{"compound": "amorphous-phase InGaZnO₄", "system": "In atom (bonded to 5 O at 2.05 to 2.19 Å), no defects, quench #3", "method": "r2SCAN with semicore states", "remark": "such values missed their lab check, which had only other elements; a learned potential made the glass; the sign means little, as η is near 1", "¹¹⁵In NQCC (C_Q) [MHz]": 136}
{"compound": "the reaction SiBrN(CH3)2* → N(CH3)2* + SiBr* on Si-terminated C54-TiSi2(111)", "method": "RPBE//rev-vdW-DF2", "E_TS − E_IS, with the adsorbed reactant as initial state [eV]": 0.57}